Relaxed structures from a DFT study of amorphous Ni45Al30N25; melt-quenched, begun with parallel moments

They can include metastable forms, forms that only their symmetry keeps from distorting, and reference structures, such as a clean host or a free molecule. Many lattices were held, and may come from another functional. Learned potentials proposed many of the starting structures, and made any amorphous part.

A cell of the glass (42 Al, 35 N and 63 Ni atoms, net moment 0.1 μB), relaxed in PBEsol with its volume free:
140
Lattice="11.5715 0 0 0 11.5715 0 0 0 11.5715" pbc="T T T"
Ni 1.234 0.635 0.245
Al 6.882 8.004 0.18
Ni 8.398 9.875 0.171
Al 1.143 9.916 0.373
Ni 10.437 3.984 0.495
Ni 9.067 1.963 0.64
Ni 2.832 7.935 0.645
N 4.962 4.959 0.668
Ni 8.502 6.389 0.899
Ni 3.303 1.302 1.121
Al 1.788 3.187 1.129
Ni 10.587 9.104 1.065
Al 7.302 0.293 1.191
Al 10.829 6.431 1.216
Ni 6.882 2.548 1.286
Ni 4.642 3.284 1.311
Ni 4.86 8.681 1.424
Ni 1.759 5.883 1.464
Al 10.937 0.933 1.839
Ni 6.405 4.925 1.779
Ni 4.884 11.092 1.94
Ni 4.067 5.692 2.007
Ni 6.831 9.751 1.99
Ni 1.089 8.125 2.095
Ni 2.746 10.036 2.309
Ni 8.702 4.027 2.373
Ni 9.254 10.85 2.361
N 1.084 4.297 2.537
N 7.849 5.737 2.497
Ni 6.711 7.29 2.48
Al 8.72 8.561 2.496
Ni 0.3 10.394 2.713
N 3.334 0.176 2.819
Ni 1.615 0.887 2.804
Ni 8.745 1.642 2.991
Ni 3.279 7.729 3.001
Al 10.953 3.536 3.197
Ni 9.373 6.388 3.213
Al 4.424 1.687 3.317
Ni 0.222 5.89 3.314
Ni 10.864 8.36 3.433
N 11.464 1.747 3.647
Al 6.823 2.866 3.677
Ni 4.947 4.255 3.77
Al 2.389 4.401 3.836
N 3.445 6.033 3.77
Al 5.167 9.118 3.753
Al 6.993 11.291 3.973
Ni 7.183 5.389 4.144
N 8.833 0.026 4.183
N 3.522 2.992 4.214
N 5.952 1.273 4.341
Ni 5.13 6.648 4.256
Al 1.721 9.061 4.267
N 10.85 6.858 4.544
Ni 3.018 11.032 4.649
Al 10.095 10.207 4.778
Ni 7.017 7.964 4.929
Al 0.921 0.688 4.989
Ni 10.191 5.17 5.028
N 6.447 9.796 4.978
Al 9.935 1.344 5.077
Ni 9.27 7.821 5.129
Ni 8.599 3.393 5.159
Al 2.788 6.345 5.553
N 1.952 4.661 5.694
N 1.865 7.975 5.766
N 11.011 11.519 5.841
Ni 6.126 4.261 5.927
Al 2.912 3.03 5.963
Al 5.775 1.783 6.136
Al 0.082 7.619 6.138
Ni 7.998 5.969 6.315
N 1.603 1.747 6.368
N 9.326 4.556 6.438
N 10.321 8.943 6.501
N 2.855 10.516 6.501
N 7.343 2.796 6.597
Al 5.62 7.128 6.685
Al 6.53 10.026 6.812
N 4.474 3.203 7.029
N 3.841 6.583 7.035
Al 3.292 8.525 7.033
Ni 4.411 11.387 7.041
Al 0.83 4.797 7.108
N 6.275 0.298 7.264
Ni 9.501 2.903 7.292
N 11.549 6.334 7.424
Al 11.12 10.445 7.382
Al 0.13 2.028 7.536
Al 8.932 8.087 7.5
N 5.164 8.88 7.526
Al 2.294 0.49 7.567
N 6.419 5.606 7.584
Al 4.514 5.031 7.853
Al 7.723 1.314 8.006
Ni 9.722 5.412 7.961
N 7.751 9.354 8.084
Ni 7.261 3.725 8.245
Ni 1.771 9.908 8.16
N 0.893 3.54 8.421
Al 4.337 2.207 8.605
Ni 9.941 0.981 8.809
Al 7.57 6.048 9.09
N 9.262 7.003 9.082
Al 11.48 7.014 9.093
Al 6.317 8.791 9.123
Ni 4.204 9.903 9.141
Ni 5.707 0.36 9.152
N 10.584 10.928 9.272
Ni 0.692 0.288 9.377
Ni 8.879 10.241 9.357
Al 10.913 3.876 9.459
N 4.057 4.789 9.65
Ni 8.899 2.775 9.78
Al 2.373 8.389 9.846
Ni 11.538 9.438 9.793
Ni 3.088 0.617 9.905
Al 1.689 2.573 9.852
N 7.054 4.431 10.014
N 1.524 6.61 9.969
N 6.34 7.14 10.089
Al 6.537 2.61 10.387
Ni 7.875 0.579 10.468
Ni 9.801 5.743 10.505
N 4.602 11.226 10.463
Al 5.574 5.435 10.574
Ni 3.873 3.088 10.68
Ni 4.611 7.942 10.71
Al 9.566 8.144 10.689
Ni 11.003 1.876 10.904
Al 3.019 5.841 10.857
Ni 0.633 5.284 10.993
N 0.543 3.407 11.24
Ni 6.029 10.267 11.169
Ni 10.321 11.185 11.151
Ni 0.522 7.677 11.299
Ni 5.267 1.068 11.523
Ni 8.124 4.179 11.538
Ni 3.5 10.206 11.521

A cell of the glass (42 Al, 35 N and 63 Ni atoms, net moment 1 μB), relaxed in PBEsol with its volume free:
140
Lattice="11.5573 0 0 0 11.5573 0 0 0 11.5573" pbc="T T T"
N 8.705 1.373 0.002
Ni 6.981 8.804 0.037
Al 4.396 0.079 0.235
Ni 0.727 4.862 0.265
Al 3.022 6.616 0.288
Ni 9.082 7.317 0.3
N 6.152 3.292 0.495
N 3.907 4.934 0.656
N 1.118 6.668 0.688
Al 6.982 1.653 0.807
N 3.892 1.776 0.873
N 10.802 3.998 0.894
Al 4.801 8.566 0.927
Al 2.023 1.916 0.959
Ni 9.308 2.838 1.024
Ni 9.52 0.279 1.304
Ni 6.845 6.85 1.254
Al 8.879 9.203 1.526
N 4.137 10.308 1.541
Ni 6.91 10.641 1.496
Al 5.719 4.779 1.619
Ni 8.591 5.268 1.634
Ni 10.843 6.305 1.553
Al 0.374 10.311 1.62
N 1.14 0.475 1.832
N 3.464 7.591 1.984
N 10.168 10.329 2.218
Ni 11.309 1.83 2.27
Al 3.005 4.588 2.319
N 6.337 0.988 2.492
Al 1.502 7.266 2.481
Al 4.755 2.226 2.565
N 2.06 2.936 2.583
Ni 10.505 4.163 2.668
Al 3.048 9.321 2.67
N 1.22 9.125 2.769
Ni 9.114 7.147 3.003
Ni 7.052 8.518 2.987
Al 5.042 11.192 2.964
Ni 4.925 6.837 3.082
Al 8.326 3.421 3.204
Al 2.076 1.172 3.338
N 1.72 5.627 3.348
Ni 7.062 5.698 3.413
Ni 9.399 1.344 3.624
N 3.936 0.945 3.748
N 5.994 9.796 3.726
Ni 4.804 4.444 3.812
Al 1.075 3.887 3.855
Al 9.646 10.192 4
Ni 11.335 6.019 4.053
Al 6.998 1.218 4.299
N 3.211 9.739 4.514
Al 1.222 10 4.469
N 8.461 11.54 4.538
N 9.714 6.706 4.698
N 1.519 0.288 4.849
Ni 10.648 3.019 4.764
Ni 6.679 3.728 4.845
Ni 9.014 5.011 4.787
N 4.172 7.021 4.783
Al 4.819 8.833 4.839
Ni 2.868 5.667 4.968
Ni 4.762 2.274 5.067
Ni 7.134 10.109 5.149
Ni 7.952 7.388 5.183
N 11.075 9.993 5.193
Al 3.323 11.471 5.214
Ni 10.609 8.17 5.271
Ni 5.792 6.24 5.375
Ni 8.527 2.592 5.738
Al 0.866 1.709 5.846
Ni 2.604 3.375 5.964
Ni 0.59 4.547 6.055
Al 0.991 6.877 6.078
Ni 5.849 0.36 6.343
Ni 8.36 0.288 6.398
Al 4.665 4.395 6.444
Al 7.479 4.933 6.724
Ni 9.673 6.429 6.668
Ni 8.756 9.108 6.695
Al 10.652 10.994 6.679
Al 3.911 7.2 6.795
Ni 6.122 8.306 6.771
N 4.02 0.037 6.882
Al 10.064 4.051 6.882
Ni 6.217 2.607 7.004
N 0.356 0.785 7.374
Al 3.748 1.82 7.356
Ni 2.486 5.484 7.44
Ni 10.181 1.676 7.451
Al 7.019 10.241 7.746
Al 10.922 8.226 7.793
Al 1.391 3.512 8.044
Ni 5.783 6.216 8.031
Al 7.954 7.375 8.025
Ni 1.878 7.753 8.072
Ni 8.345 2.942 8.201
Ni 0.002 5.903 8.162
N 10.98 10 8.313
Al 3.914 10.434 8.287
Al 1.054 10.934 8.447
N 5.457 9.428 8.45
N 2.272 9.549 8.459
Ni 9.22 10.95 8.585
Ni 7.419 0.768 8.685
N 6.708 2.383 8.776
Ni 3.777 3.774 8.924
Ni 8.62 5.193 8.892
Ni 6.303 4.104 9.045
Ni 10.765 3.673 9.139
Ni 0.368 1.551 9.177
Ni 5.154 1.704 9.321
N 4.885 5.198 9.336
Ni 3.669 6.543 9.322
N 10.344 5.39 9.451
Ni 9.906 7.129 9.649
Ni 2.834 1.103 9.71
Ni 1.619 5.57 9.729
Al 5.448 8.135 9.79
Ni 8.43 9.018 9.825
Al 9.538 1.689 9.872
Ni 5.948 10.633 9.956
N 3.78 11.04 10.134
Al 10.609 9.933 10.18
Ni 1.908 3.366 10.318
Ni 7.405 6.785 10.268
Al 2.509 9.516 10.353
N 1.334 1.678 10.746
N 3.713 8.115 10.811
Al 8.075 11.182 10.882
Ni 0.915 11.438 10.899
Ni 5.409 5.841 10.971
Ni 9.842 4.941 11.151
Al 0.006 7.717 11.215
Al 4.379 3.238 11.296
Ni 7.447 4.44 11.273
N 0.65 9.556 11.297
Ni 11.389 2.639 11.365
N 6.278 0.1 11.489

A cell of the glass (42 Al, 35 N and 63 Ni atoms), relaxed in PBEsol with its volume free:
140
Lattice="11.5603 0 0 0 11.5603 0 0 0 11.5603" pbc="T T T"
N 3.45 8.802 0.019
Al 9.245 5.682 0.054
N 6.137 8.009 0.142
Ni 11.15 0.764 0.184
Al 5.666 2.663 0.219
Ni 10.072 3.3 0.185
Al 11.511 7.137 0.247
Ni 0.978 10.286 0.229
N 5.799 11.218 0.172
Al 6.065 6.01 0.331
Al 1.386 3.435 0.548
Ni 3.933 4.548 0.711
N 3.18 0.48 1.114
Ni 7.104 0.452 1.129
Ni 3.5 2.31 1.328
Al 4.822 8.755 1.292
Al 2.209 8.355 1.362
Ni 11.556 5.07 1.621
N 1.169 6.756 1.631
Ni 7.215 7.861 1.649
Al 10.613 9.628 1.605
Ni 9.495 0.463 2.045
N 11.245 0.782 2.028
Ni 1.467 0.92 1.966
Al 8.153 2.487 1.979
Ni 6.548 4.265 2.026
Ni 9.661 6.962 1.991
N 0.954 9.608 2.035
Ni 8.182 9.991 2.02
Al 4.769 0.116 2.122
Ni 11.05 2.555 2.099
Ni 9.31 4.514 2.169
N 3.717 7.642 2.447
Ni 5.192 6.289 2.647
N 5.005 9.974 2.709
Ni 2.101 3.739 2.764
Al 2.637 6.12 2.767
Ni 5.794 2.089 2.907
Al 4.399 4.005 3.015
N 10.218 8.448 3.044
Al 7.586 6.032 3.124
Al 0.215 7.088 3.293
Ni 7.482 0.494 3.469
Ni 3.51 1.733 3.749
Ni 8.442 8.162 3.686
Al 1.052 10.524 3.683
Al 3.983 8.877 3.839
Al 11.113 4.066 3.895
Al 6.516 9.749 3.929
N 1.863 0.712 3.962
Al 9.377 10.614 3.99
Ni 9.47 1.858 4.107
Ni 8.391 4.096 4.288
Ni 9.762 6.068 4.283
N 1.779 6.775 4.341
N 1.388 3.972 4.459
N 2.465 9.659 4.604
Ni 6.073 4.755 4.674
Ni 10.534 8.514 4.849
N 11.064 10.426 4.757
Al 1.166 2.171 4.931
Ni 7.13 2.357 4.937
Ni 5.417 0.569 4.965
Ni 6.548 7.222 5.052
N 5.376 8.721 5.073
N 10.818 2.553 5.18
Al 3.106 11.316 5.195
N 7.981 10.369 5.336
Al 4.851 2.838 5.439
Al 1.467 5.423 5.615
Al 1.872 8.197 5.6
Al 8.442 0.64 5.958
Ni 10.09 4.261 5.981
N 6.147 5.807 6.184
Al 8.228 8.62 6.164
Ni 8.031 5.678 6.324
Al 10.454 6.708 6.419
Al 10.857 10.535 6.613
Ni 3.316 1.596 6.718
N 1.386 1.704 6.722
N 0.716 7.15 6.77
N 10.039 8.704 6.77
Ni 6.825 10.642 6.795
Al 4.912 8.728 6.875
Al 11.034 1.946 7.023
Al 8.049 3.225 7.001
N 3.132 8.254 7.027
Ni 6.235 1.585 7.1
Ni 5.915 4.279 7.231
N 2.387 5.075 7.19
N 9.888 0.436 7.291
Ni 4.572 11.258 7.291
N 0.827 10.092 7.541
N 9.866 3.29 7.656
Ni 6.311 6.87 7.666
Al 3.549 3.844 7.836
Al 2.298 6.807 7.85
Al 2.642 9.892 7.861
Al 0.01 8.454 7.96
Ni 8.673 7.3 8.132
Ni 9.821 5.171 8.167
N 6.257 0.022 8.29
Ni 8.091 0.589 8.352
Ni 1.757 2.189 8.39
Ni 1.156 4.469 8.638
N 5.45 7.995 8.907
Ni 5.799 9.826 8.881
Ni 3.055 0.437 8.981
Al 4.855 1.844 9.04
Al 7.425 5.223 9.032
N 11.363 5.58 9.013
Ni 6.997 2.789 9.244
Ni 10.184 0.313 9.362
Al 9.337 3.146 9.446
Ni 8.378 9.925 9.42
Ni 0.885 10.818 9.393
N 2.426 7.015 9.655
Ni 10.534 7.065 9.694
N 8.978 8.226 9.665
Ni 5.043 4.245 9.769
Ni 7.092 7.78 9.971
Ni 1.24 8.44 10.115
Ni 6.555 0.302 10.181
Ni 0.371 2.521 10.173
Ni 2.991 2.899 10.342
Al 4.13 7.593 10.26
Al 2.669 5.329 10.371
Al 10.693 9.642 10.369
Ni 3.023 10.113 10.359
N 10.256 1.81 10.482
Ni 11.411 4.915 10.648
N 7.557 5.783 10.803
N 4.486 5.775 10.882
Ni 8.468 1.537 11.022
Ni 4.356 0.629 11.119
Al 1.965 0.793 11.071
Ni 7.667 3.833 11.335
Ni 9.112 8.278 11.539
Ni 6.863 9.747 11.5
Ni 9.07 10.847 11.532
